Simulation summary

HSE06 gives AlB3As4 [R3m, No. 160] (ε_[1-100] = +1%, uniaxial) a mean ε_trans of -0.145 %.
HSE06 gives CdB2O4 [I4/m, No. 87] (ε_[001] = -1.2%, uniaxial) a mean ε_trans of 0.003 %.